With DFT (r2SCAN), we obtain for In$_{11}$Ba$_{3}$ (Immm) (remark: metallic, and in good metals electrons carry most of the heat) a K/G of 2.26, a longitudinal acoustic velocity of 3.00 km/s, a transverse wave speed c$_{T}$ of 1.58 km/s, an average sound speed v$_{avg}$ of 1.77 km/s, a Debye temperature of 169 K and a minimum lattice thermal conductivity κ$_{min}$ of 0.35 W/m-K.
With DFT (r2SCAN), we obtain for SnY$_{3}$S$_{2}$ (Immm) a ⟨V$_{Bader}$⟩(Y) of 16.2 Å3, a ⟨V$_{Bader}$⟩(Sn) of 39.0 Å3 and a ⟨V$_{Bader}$⟩(S) of 29.2 Å3.
With r²SCAN+rVV10, we obtain for SnIn$_{4}$Se$_{4}$ (Pa$\bar{3}$) a shear modulus G of 15.8 GPa, a Young's modulus of 40.3 GPa, a Poisson coefficient of 0.28, a density of 5.70 g/cm3, a bulk modulus (K) of 30.0 GPa and an elastic anisotropy (universal index) of 0.52.
Calculations on SnRh$_{8}$La$_{3}$ (R3m) with DFT (r2SCAN) yield a R at λ = 450 nm of 54 %, a R at λ = 550 nm of 57 %, a R at λ = 633 nm of 66 % and a R at λ = 650 nm of 67 %.